Within LAK + Boltzmann transport with a constant mean free path, Y2Pd2In (P4/mbm) (r2SCAN structure) (remark: the same calculation in r2SCAN missed its lab check) is found to have a Hall carrier concentration n<sub>H</sub> at 295 K (from the magnitude of the mean R<sub>H</sub>) of 5.13 ×10²² cm⁻³ and a μ<sub>H</sub>/λ at 295 K (mean free path λ in nm) of 0.577 cm² V⁻¹ s⁻¹. a pair of neutral Mn and Sb atoms in vacuum (lowest state found, referenced to the free atoms) was studied in scalar-relativistic LDA (remark: not checked against measurements), where its E<sub>int</sub> at R = 0.7 Å equals 618.7 eV, its E<sub>int</sub> at R = 0.8 Å equals 381.4 eV, its E<sub>int</sub> at R = 0.9 Å equals 245.8 eV, its E<sub>int</sub> at R = 1 Å equals 159.8 eV, its E<sub>int</sub> at R = 1.1 Å equals 103.3 eV and its E<sub>int</sub> at R = 1.2 Å equals 65.93 eV. Within r2SCAN meta-GGA, N on O's site in amorphous In-Ga-Zn oxide (In:Ga:Zn = 3:2:1) (at an O site originally bonded to Ga at 1.88 Å, Ga at 1.89 Å, In at 2.25 Å, In at 2.29 Å, Fermi level at the conduction band minimum, against ½N2 and ½O2) (remark: a learned potential made the glass; not checked against measurements, and a related check on crystals missed; a single hole may be bound too weakly; one site in one model) is found to have an energy of formation for charge state 0 of 4.76 eV. N-covered RuAl(100) surface with Al termination (atomic N adlayer) (surface cell area 1.07 nm²) was studied in r2SCAN+rVV10//rev-vdW-DF2 (remark: not checked against measurements), where its mean formation energy per adsorbate at 0.9 per nm², against N<sub>2</sub>(g) equals -0.54 eV and its mean formation energy per adsorbate at 11.2 per nm², against N<sub>2</sub>(g) equals -0.84 eV.